DFT results

crystal	system	method	remark	core-level Ti 2p3/2 binding-energy shift (relative to the substrate's own line) [eV]
bare TiN (100) substrate	surface Ti atom (bonded to 5 N, and to C of the adsorbate; 0.1 Å below the adsorbate-free surface's top heavy atom) beside the adsorbed product of the step W(CO)6 → W(CO)5* + CO*, 0.86 nm⁻² coverage	PBEsol ΔSCF on r²SCAN+rVV10 geometries	its lab check passed, but had no case like this; the program warned about the relaxation's electronic state; the product may have lower forms	-0.09